DFT results

AMSET without the carriers' screening of phonons (r2SCAN's bands fitted to HSE06's, with spin-orbit coupling) gives cubic Cs$_{4}$Ga$_{12}$HgP$_{4}$Sb$_{6}$ in I-43m (temperature: 900, bands: hse06, carriers: electrons, doping: 19) a Seebeck coefficient calculated with AMSET at 900 K and an electron concentration of 10¹⁹ cm⁻³ of -433 μV/K, an AMSET power factor at 900 K and optimal electron doping of 60.2 μW/(cm K²), a maximum n-type power factor along the best axis at 900 K (AMSET) of 60.2 μW/(cm K²), a best-to-worst-axis S²σ ratio at 900 K from AMSET, at the electron concentration that maximizes the best-axis S²σ of 1.0 and a peak dimensionless figure of merit for electron carriers at 900 K with an assumed phonon thermal conductivity κ$_{ph}$ of 2.26.
AMSET without the carriers' screening of phonons (r2SCAN's bands fitted to HSE06's, with spin-orbit coupling) gives wulfenite (lead molybdate) (temperature: 900, bands: hse06, carriers: electrons, doping: 19) a Seebeck coefficient calculated with AMSET at 900 K and an electron concentration of 10¹⁹ cm⁻³ of -547 μV/K, an AMSET power factor at 900 K and optimal electron doping of 4.6 μW/(cm K²), a maximum n-type power factor along the best axis at 900 K (AMSET) of 6.5 μW/(cm K²), a best-to-worst-axis S²σ ratio at 900 K from AMSET, at the electron concentration that maximizes the best-axis S²σ of 7.1 and a peak dimensionless figure of merit for electron carriers at 900 K with an assumed phonon thermal conductivity κ$_{ph}$ of 0.37.
AMSET without the carriers' screening of phonons (r2SCAN's bands fitted to HSE06's, with spin-orbit coupling) gives monoclinic STe$_{8}$ in C2 (temperature: 900, bands: hse06, carriers: electrons, doping: 19) a Seebeck coefficient calculated with AMSET at 900 K and an electron concentration of 10¹⁹ cm⁻³ of -467 μV/K, an AMSET power factor at 900 K and optimal electron doping of 20.5 μW/(cm K²), a maximum n-type power factor along the best axis at 900 K (AMSET) of 24.9 μW/(cm K²), a best-to-worst-axis S²σ ratio at 900 K from AMSET, at the electron concentration that maximizes the best-axis S²σ of 1.5 and a peak dimensionless figure of merit for electron carriers at 900 K with an assumed phonon thermal conductivity κ$_{ph}$ of 1.12.
AMSET, without screening, in r2SCAN with spin-orbit coupling predicts that wurtzite aluminum antimonide in P6$_{3}$mc (temperature: 900, carriers: electrons, doping: 19) has a Seebeck coefficient calculated with AMSET at 900 K and an electron concentration of 10¹⁹ cm⁻³ of -529 μV/K.
AMSET without the carriers' screening of phonons (r2SCAN's bands fitted to HSE06's, with spin-orbit coupling) predicts that trigonal AgScSe$_{2}$ in P3m1 (temperature: 900, bands: hse06, carriers: electrons, doping: 19) has a Seebeck coefficient calculated with AMSET at 900 K and an electron concentration of 10¹⁹ cm⁻³ of -552 μV/K, an AMSET power factor at 900 K and optimal electron doping of 16.0 μW/(cm K²), a maximum n-type power factor along the best axis at 900 K (AMSET) of 21.7 μW/(cm K²), a best-to-worst-axis S²σ ratio at 900 K from AMSET, at the electron concentration that maximizes the best-axis S²σ of 4.3 and a peak dimensionless figure of merit for electron carriers at 900 K with an assumed phonon thermal conductivity κ$_{ph}$ of 0.90.
AMSET without the carriers' screening of phonons (r2SCAN's bands fitted to HSE06's, with spin-orbit coupling) gives tetragonal I$_{2}$PSbZn$_{4}$ in I-42m (temperature: 900, bands: hse06, carriers: electrons, doping: 19) a Seebeck coefficient calculated with AMSET at 900 K and an electron concentration of 10¹⁹ cm⁻³ of -325 μV/K, an AMSET power factor at 900 K and optimal electron doping of 10.4 μW/(cm K²), a maximum n-type power factor along the best axis at 900 K (AMSET) of 10.4 μW/(cm K²), a best-to-worst-axis S²σ ratio at 900 K from AMSET, at the electron concentration that maximizes the best-axis S²σ of 1.0 and a peak dimensionless figure of merit for electron carriers at 900 K with an assumed phonon thermal conductivity κ$_{ph}$ of 0.43.
AMSET without the carriers' screening of phonons (r2SCAN's bands fitted to HSE06's, with spin-orbit coupling) gives orthorhombic CuGaSSe in I2$_{1}$2$_{1}$2$_{1}$ a Seebeck coefficient calculated with AMSET at 900 K and an electron concentration of 10¹⁹ cm⁻³ of -215 μV/K, a Fröhlich scattering rate for electrons in the pristine material at 900 K of 64.2 per ps and a polar optical phonon (POP) fraction of intrinsic electron scattering at 900 K of 91 %.
AMSET without the carriers' screening of phonons (r2SCAN's bands fitted to HSE06's, with spin-orbit coupling) predicts that rhombohedral molybdenum trioxide in R-3 (temperature: 900, bands: hse06, carriers: electrons, doping: 19) has a Seebeck coefficient calculated with AMSET at 900 K and an electron concentration of 10¹⁹ cm⁻³ of -587 μV/K.
AMSET without the carriers' screening of phonons (r2SCAN's bands fitted to HSE06's, without spin-orbit coupling) gives orthorhombic BaBiKO$_{7}$U in Imma (temperature: 900, bands: hse06, carriers: electrons, doping: 19) a Seebeck coefficient calculated with AMSET at 900 K and an electron concentration of 10¹⁹ cm⁻³ of -579 μV/K, an AMSET power factor at 900 K and optimal electron doping of 2.4 μW/(cm K²), a maximum n-type power factor along the best axis at 900 K (AMSET) of 6.9 μW/(cm K²), a best-to-worst-axis S²σ ratio at 900 K from AMSET, at the electron concentration that maximizes the best-axis S²σ of 83.7 and a peak dimensionless figure of merit for electron carriers at 900 K with an assumed phonon thermal conductivity κ$_{ph}$ of 0.20.
AMSET without the carriers' screening of phonons (r2SCAN's bands fitted to HSE06's, with spin-orbit coupling) predicts that tetragonal As$_{2}$MgP$_{2}$ in P4$_{1}$2$_{1}$2 (temperature: 900, bands: hse06, carriers: electrons, doping: 19) has a Seebeck coefficient calculated with AMSET at 900 K and an electron concentration of 10¹⁹ cm⁻³ of -552 μV/K, an AMSET power factor at 900 K and optimal electron doping of 49.9 μW/(cm K²), a maximum n-type power factor along the best axis at 900 K (AMSET) of 68.4 μW/(cm K²), a best-to-worst-axis S²σ ratio at 900 K from AMSET, at the electron concentration that maximizes the best-axis S²σ of 5.2 and a peak dimensionless figure of merit for electron carriers at 900 K with an assumed phonon thermal conductivity κ$_{ph}$ of 1.84.
AMSET without the carriers' screening of phonons (r2SCAN's bands fitted to HSE06's, with spin-orbit coupling) predicts that rhombohedral magnesium telluride in R-3m (temperature: 900, bands: hse06, carriers: electrons, doping: 19) has a Seebeck coefficient calculated with AMSET at 900 K and an electron concentration of 10¹⁹ cm⁻³ of -440 μV/K, an AMSET power factor at 900 K and optimal electron doping of 13.7 μW/(cm K²), a maximum n-type power factor along the best axis at 900 K (AMSET) of 19.3 μW/(cm K²), a best-to-worst-axis S²σ ratio at 900 K from AMSET, at the electron concentration that maximizes the best-axis S²σ of 6.5 and a peak dimensionless figure of merit for electron carriers at 900 K with an assumed phonon thermal conductivity κ$_{ph}$ of 0.84.
AMSET without the carriers' screening of phonons (r2SCAN's bands fitted to HSE06's, with spin-orbit coupling) gives cubic copper tantalum telluride in P-43m (temperature: 900, bands: hse06, carriers: electrons, doping: 19) a Seebeck coefficient calculated with AMSET at 900 K and an electron concentration of 10¹⁹ cm⁻³ of -544 μV/K, an AMSET power factor at 900 K and optimal electron doping of 41.2 μW/(cm K²), a maximum n-type power factor along the best axis at 900 K (AMSET) of 41.2 μW/(cm K²), a best-to-worst-axis S²σ ratio at 900 K from AMSET, at the electron concentration that maximizes the best-axis S²σ of 1.0 and a peak dimensionless figure of merit for electron carriers at 900 K with an assumed phonon thermal conductivity κ$_{ph}$ of 2.13.